Simulation summary

At the optB88-vdW level, MgGe₂HfO₅ (P3m1, No. 156) (remark: doubtful: it includes the strain energy of another functional's geometry) shows a formation energy of -2.20 eV/atom.
At the DFT (PBEsol) level, PbAl₂SnO₆ (P4/mmm, No. 123) shows a formation energy of -1.90 eV/atom.
According to DFT (PBE), Na2CdSe2O6 (R-3m) has a formation energy of -1.20 eV/atom.
According to SevenNet-l3i5+D3(BJ) (machine-learned potential), Hf₂ZrTiO₈ (I4̄2m, No. 121) has a formation energy of -3.40 eV/atom.
At the PBE+U level, Li₂MgMnF₇ (Ima2, No. 46) shows a formation energy of -3.20 eV/atom.
According to rev-vdW-DF2, W2Mo2STe7 (Cm) has a formation energy of -0.24 eV/atom.
According to PET-OMAD-S (machine-learned potential), SnCSi (Cm, No. 8) has a formation energy of 0.50 eV/atom.
At the DFT (PBE) level, InPN₂ (P3m1, No. 156) (remark: doubtful: it includes the strain energy of another functional's geometry) shows a formation energy of 0.40 eV/atom.
At the DFT (PBE) level, ordered HgS₀.₂Te₀.₈ (I4/mmm, No. 139) shows a formation energy of 0.01 eV/atom.
At the DFT (r2SCAN) level, tin(IV) nitride (I4̄3d, No. 220) (remark: doubtful: it includes the strain energy of another functional's geometry) shows a formation energy of 0.23 eV/atom.
According to DFT (r2SCAN), Mg₆SSe₃Te₂ (P3m1, No. 156) has a formation energy of -1.33 eV/atom.
According to DFT (PBE), Mg5S4Se (R3m) (remark: doubtful: it includes the strain energy of another functional's geometry) has a formation energy of -1.31 eV/atom.
According to DFT (r2SCAN), Hf₂Sn₂PI (P4mm, No. 99) has a formation energy of -0.35 eV/atom.
According to DFT (PBE), copper indium oxide (Pna2₁, No. 33) has a formation energy of -0.93 eV/atom.
According to DFT (PBEsol), HfSnS4 (Imma) has a formation energy of -1.10 eV/atom.
At the DFT-LDA level, NbSn2S6 (P-3m1) (remark: doubtful: it includes the strain energy of another functional's geometry) shows a formation energy of -0.70 eV/atom.
At the r²SCAN+rVV10 level, NbWS₃Se (P3m1, No. 156) shows a formation energy of -1.00 eV/atom.
At the DFT (r2SCAN) level, CoAgCu₄ (R3̄m, No. 166) (remark: doubtful: it includes the strain energy of another functional's geometry) shows a formation energy of 0.56 eV/atom.
At the rev-vdW-DF2 level, ordered GeSe₀.₈₇₅Te₀.₁₂₅ (C2/m, No. 12) (remark: doubtful: it includes the strain energy of another functional's geometry) shows a formation energy of -0.26 eV/atom.
At the DFT (PBEsol) level, Hg₂Cd₂O₃S (P4/mmm, No. 123) shows a formation energy of -0.50 eV/atom.
At the DFT (PBE) level, NaRbNbSe2 (P3m1) shows a formation energy of -0.62 eV/atom.
According to DFT (r2SCAN), Mg₂TlCd (F4̄3m, No. 216) has a formation energy of 0.08 eV/atom.
According to PET-MAD-S 1.6 (machine-learned potential), Li₂PbPBi (P4mm, No. 99) has a formation energy of -0.21 eV/atom.
According to PBE+U, Co₂HfO₅ (Cmcm, No. 63) has a formation energy of -2.19 eV/atom.